DFT results

crystal  case  theory  remark  Arrhenius activation energy of the reaction from the adsorbed state (400 °C) [eV]  log10 of the rate constant of the reaction from the adsorbed state in s⁻¹ (400 °C)  log10 of the reverse rate constant in s⁻¹ (400 °C)  log10 of the reaction probability per collision (400 °C)
OH-terminated amorphous SiO2 (4.1 OH nm⁻²)  reaction [CH3O3S]* + MoO2Cl2 → Cl* + [CH3O3S]MoO2Cl at a full inhibitor layer of methanesulfonic acid (bound by MeSO3H + OH* → CH3SO3* + H2O; 3.4 per nm²), 1.45 nm² cell, gas at 10 Pa  transition-state theory on rev-vdW-DF2//r2SCAN+rVV10  not checked against measurements; an unconfirmed saddle; one patch of a glass that a learned potential made; the slab has a lower form; with estimated vibrations  1.55  0.7  6.1  -13.4